First-principles data

When the step Ru(acac)2(CO)2* → Ru(CH3C(O)CHC(CH2)O)(acac)(CO)2* + H* on an Ru(10-15) slab carrying 5.9 preadsorbed CO per nm² (1.69 nm² cell, acac: acetylacetonate) is calculated with r2SCAN+rVV10//rev-vdW-DF2 (remark: the same calculation in rev-vdW-DF2 missed its lab check on clean surfaces' barriers; it binds differently on the clean surface), the ΔE_a,app (covered − clean), with gas-phase reference states is 0.84 eV. We ran HSE06 hybrid DFT on a zirconium-for-antimony substitution (Zr_Sb) in BiSbTe3 (space group P2/m, No. 10) (chemically ordered alloy) (remark: a further charge may be stable; this method missed its lab check) and found that its most positive thermodynamically stable charge state is 1 e and its lowest thermodynamically stable charge state is 0.00 e. When a lone Ni ad-atom on Nb(100) is calculated with r2SCAN+rVV10 (remark: the program warned about an electronic state), the shortest distance to an Nb atom at the transition state of the lowest-barrier hop is 2.29 Å, the saddle-point height over the outermost atom of the clean surface, lowest-energy hopping path is 0.83 Å, the Bader charge at the saddle point of the lowest-barrier hop is -0.89 e and the magnitude of the adatom's Hirshfeld spin moment at the transition state of the lowest-barrier hop is 0.04 Bohr magnetons. We ran transition-state theory on r2SCAN+rVV10 on the reaction Si-O + HBr → Si-Br + H-O of one molecule with one Si-O bond in normal-density amorphous SiO2 generated by bond switching (for one representative 1.6 Å Si–O bond, attacked Si coordinated by 4 O, leaving O by 2 Si, Si–O–Si angle 147°) (remark: not checked against measurements; the glass is a bond-switching model; the highest of 3 saddles; the attacked bond doesn't fully break; a higher saddle may lie on the way; no tunnelling or back reaction) and found that its log10 of the frequency factor in s⁻¹ at 900 °C, zero-point term included is 12.0.